According to HSE06, a neutral Mg vacancy in Mg2GeO4 (Pbam) (28-atom cell) has a mean outward displacement of first-shell atoms from the defect site of 0.097 Å and a maximum host-atom displacement of 0.342 Å.
According to r2SCAN, a neutral Sr vacancy (8-fold site) in Sr4Hf3TiO12 (P-1) (40-atom cell) has a mean outward displacement of first-shell atoms from the defect site of 0.203 Å and a maximum host-atom displacement of 0.554 Å.
According to r2SCAN, a neutral vacant carbon site (Va_C) in trigonal Ti4CSb2P (No. 164) (calculated in a cell of 32 atoms) has a mean outward displacement of first-shell atoms from the defect site of 0.125 Å and a maximum host-atom displacement of 0.129 Å.
At the r2SCAN level, a neutral vacant calcium site (Va_Ca) (next to 3 Ca, 1 In and 12 Rh) in monoclinic Ca3Rh8In (No. 8) (calculated in a cell of 36 atoms) shows a mean outward displacement of first-shell atoms from the defect site of -0.147 Å and a maximum host-atom displacement of 1.910 Å.
At the r2SCAN level, a neutral vacant nitrogen site (Va_N) (site 2 of 7) in orthorhombic Y2Sc4InN7 (No. 44) (calculated in a cell of 28 atoms) shows a mean outward displacement of first-shell atoms from the defect site of 0.040 Å and a maximum host-atom displacement of 0.100 Å.
At the r2SCAN level, a neutral vacant titanium site (Va_Ti) in hexagonal Ti2Nb3CN4 (No. 187) (calculated in a cell of 40 atoms) shows a mean outward displacement of first-shell atoms from the defect site of 0.127 Å and a maximum host-atom displacement of 0.435 Å.
At the r2SCAN level, a neutral vacant molybdenum site (Va_Mo) in orthorhombic ordered W0.5Mo0.5Ge2 (No. 65) (calculated in a cell of 36 atoms) shows a mean outward displacement of first-shell atoms from the defect site of -0.039 Å and a maximum host-atom displacement of 0.063 Å.
According to r2SCAN, a neutral C vacancy in Mo5Ge3C (P63/mcm) (36-atom cell) has a mean outward displacement of first-shell atoms from the defect site of 0.013 Å and a maximum host-atom displacement of 0.098 Å.
At the r2SCAN level, a neutral vacant gallium site (Va_Ga) (site 2 of 4) in monoclinic Ga4Al4As7Sb (No. 8) (calculated in a cell of 32 atoms) shows a mean outward displacement of first-shell atoms from the defect site of -0.491 Å and a maximum host-atom displacement of 1.988 Å.
According to r2SCAN, a neutral Al-on-Nb antisite (next to 4 Nb and 12 V) in Nb3V8Al (P3m1) (36-atom cell) has a mean outward displacement of first-shell atoms from the defect site of -0.009 Å and a maximum host-atom displacement of 0.073 Å.
According to r2SCAN, a neutral vacant tungsten site (Va_W) (6-fold site) in rhombohedral V8W5 (No. 166) (calculated in a cell of 52 atoms) has a mean outward displacement of first-shell atoms from the defect site of -0.241 Å and a maximum host-atom displacement of 0.269 Å.
At the r2SCAN level, a neutral Ag-on-Pt antisite (site 3 of 5) in Pt12AgZn3 (P4/mmm) (32-atom cell) shows a mean outward displacement of first-shell atoms from the defect site of 0.011 Å and a maximum host-atom displacement of 0.048 Å.
According to r2SCAN, a neutral vacant indium site (Va_In) (site 1 of 7) in rhombohedral In7P2As4Sb (No. 160) (calculated in a cell of 42 atoms) has a mean outward displacement of first-shell atoms from the defect site of -0.088 Å and a maximum host-atom displacement of 0.403 Å.
According to r2SCAN, a neutral Tl vacancy in CsLiTlBi (R3m) (32-atom cell) has a mean outward displacement of first-shell atoms from the defect site of -0.077 Å and a maximum host-atom displacement of 0.189 Å.
At the r2SCAN level, a neutral Ga vacancy (site 3 of 8) in Ga8As3Sb5 (Pm) (32-atom cell) shows a mean outward displacement of first-shell atoms from the defect site of -0.073 Å and a maximum host-atom displacement of 0.129 Å.
According to r2SCAN, a neutral vacant germanium site (Va_Ge) (site 3 of 9) in monoclinic Ge9Si5 (No. 8) (calculated in a cell of 42 atoms) has a mean outward displacement of first-shell atoms from the defect site of -0.288 Å and a maximum host-atom displacement of 0.434 Å.
At the PBEsol level, a neutral vacant chlorine site (Va_Cl) in tetragonal CsAgBr2Cl (No. 139) (calculated in a cell of 30 atoms) shows a mean outward displacement of first-shell atoms from the defect site of 0.171 Å and a maximum host-atom displacement of 0.384 Å.
At the r2SCAN level, a neutral vacant gallium site (Va_Ga) (site 4 of 6) in orthorhombic Ga6PAs4Sb (No. 25) (calculated in a cell of 24 atoms) shows a mean outward displacement of first-shell atoms from the defect site of -0.091 Å and a maximum host-atom displacement of 0.222 Å.
At the r2SCAN level, a neutral zinc-on-magnesium antisite (Zn_Mg) in rhombohedral MgCd2ZnS4 (No. 160) (calculated in a cell of 32 atoms) shows a mean outward displacement of first-shell atoms from the defect site of -0.075 Å and a maximum host-atom displacement of 0.091 Å.
According to r2SCAN, a neutral gallium-on-phosphorus antisite (Ga_P) (site 1 of 5) in trigonal Ga6P5Sb (No. 156) (calculated in a cell of 48 atoms) has a mean outward displacement of first-shell atoms from the defect site of 0.013 Å and a maximum host-atom displacement of 0.061 Å.
According to r2SCAN, a neutral vacant gold site (Va_Au) in tetragonal AuCu2In (No. 119) (calculated in a cell of 36 atoms) has a mean outward displacement of first-shell atoms from the defect site of -0.043 Å and a maximum host-atom displacement of 0.244 Å.
At the r2SCAN level, a neutral Ti vacancy in TiAl2 (Pmmn) (24-atom cell) shows a mean outward displacement of first-shell atoms from the defect site of -0.053 Å and a maximum host-atom displacement of 0.211 Å.
At the r2SCAN level, a neutral vacant zirconium site (Va_Zr) (site 1 of 4) in monoclinic Zr7CN6 (No. 12) (calculated in a cell of 42 atoms) shows a mean outward displacement of first-shell atoms from the defect site of 0.122 Å and a maximum host-atom displacement of 0.135 Å.
At the PBEsol level, a neutral vacant cadmium site (Va_Cd) (site 1 of 2) in triclinic PbCd2Hg2Se5 (No. 1) (calculated in a cell of 30 atoms) shows a mean outward displacement of first-shell atoms from the defect site of -0.146 Å and a maximum host-atom displacement of 0.356 Å.
According to r2SCAN+rVV10, a neutral Se-on-Mo antisite in W2MoSe2Te4 (P-6m2) (36-atom cell) has a mean outward displacement of first-shell atoms from the defect site of 0.130 Å and a maximum host-atom displacement of 0.177 Å.
At the r2SCAN+D3(BJ) level, a neutral S-on-Se antisite in TiMo3S6Se2 (Pmm2) (24-atom cell) shows a mean outward displacement of first-shell atoms from the defect site of -0.026 Å and a maximum host-atom displacement of 0.030 Å.
At the r2SCAN level, a neutral vacant cadmium site (Va_Cd) in orthorhombic CsMg3CdAs3 (No. 25) (calculated in a cell of 32 atoms) shows a mean outward displacement of first-shell atoms from the defect site of -0.071 Å and a maximum host-atom displacement of 0.136 Å.
At the PBEsol level, a neutral chromium-on-zirconium antisite (Cr_Zr) in monoclinic Zr2Ti3CrN6 (No. 12) (calculated in a cell of 24 atoms) shows a mean outward displacement of first-shell atoms from the defect site of -0.080 Å and a maximum host-atom displacement of 0.118 Å.
According to r2SCAN, a neutral vacant rhodium site (Va_Rh) in tetragonal LaZnRhGe2 (No. 119) (calculated in a cell of 25 atoms) has a mean outward displacement of first-shell atoms from the defect site of 0.043 Å and a maximum host-atom displacement of 0.135 Å.
According to r2SCAN, a neutral vacant germanium site (Va_Ge) in orthorhombic RuNiGe4 (No. 69) (calculated in a cell of 24 atoms) has a mean outward displacement of first-shell atoms from the defect site of 0.043 Å and a maximum host-atom displacement of 0.432 Å.
According to r2SCAN, a neutral Cd-on-Mg antisite in Mg3CdSe4 (P-43m) (32-atom cell) has a mean outward displacement of first-shell atoms from the defect site of 0.073 Å and a maximum host-atom displacement of 0.073 Å.
According to PBEsol, a neutral vacant arsenic site (Va_As) (site 3 of 7) in triclinic In4GaAl2As7 (No. 1) (calculated in a cell of 28 atoms) has a mean outward displacement of first-shell atoms from the defect site of -0.175 Å and a maximum host-atom displacement of 1.035 Å.